Simulation summary

| Formula | Space group | Case | Method | Result |
|---|---|---|---|---|
| GaAl2YN4 | Cmmm | biaxially strained by +1.5% in the (010) plane | PBE | longest distance from N to its first shell of neighbours 2.303 Å; strain normal to the (010) plane -1.561 % |
| TaNb4CN4 | Amm2 | at 4 GPa | r2SCAN | longest distance from N to its first shell of neighbours 2.264 Å; change in volume -1.198 % |
| Ti2ZrN3 | C2/m | biaxially strained by -2.4% in the (010) plane | r2SCAN | longest distance from N to its first shell of neighbours 2.240 Å; strain normal to the (010) plane 1.713 % |
| SnGeN2 | Ima2 | - | PBE | longest distance from N to its first shell of neighbours 1.925 Å |
| TiHfN | Cmmm | uniaxial strain ε = -3% along [010] | PBEsol | longest distance from N to its first shell of neighbours 2.179 Å; mean transverse strain 0.733 % |
| Nb2TaHfN4 | P2/m | under 2.5 GPa | LDA | longest distance from N to its first shell of neighbours 2.212 Å; change in volume -0.719 % |
| Nb7MoN8 | Pmm2 | +1.6% biaxial strain in the (010) plane | PBE | longest distance from N to its first shell of neighbours 2.242 Å; strain normal to the (010) plane -0.905 % |
| MoTi2Hf3N6 | Pm | biaxially strained by -1.6% in the (010) plane | r2SCAN | longest distance from N to its first shell of neighbours 2.273 Å; strain normal to the (010) plane 1.122 % |
| Ge3Si3N8 | Pm | uniaxial strain ε = -0.75% along [100] | PBEsol | longest distance from N to its first shell of neighbours 1.852 Å; mean transverse strain 0.213 % |
| Sc2AlN3 | Immm | - | r2SCAN | longest distance from N to its first shell of neighbours 2.255 Å |
| Ge2SiN4 | Cc | +1.5% biaxial strain in the (001) plane | PBEsol | longest distance from N to its first shell of neighbours 1.885 Å; strain normal to the (001) plane -0.928 % |
| Nb5C2N3 | Immm | +1.2% biaxial strain in the (001) plane | PBE | longest distance from N to its first shell of neighbours 2.282 Å; strain normal to the (001) plane -1.012 % |